Calculated properties

- gaseous W(PF3)3: PBE0-D3(BJ) W-P distance (centre to ligand) 2.197 Å, intrinsic atomic orbital charge on the central W -0.41 e, Bader charge on the central W 0.63 e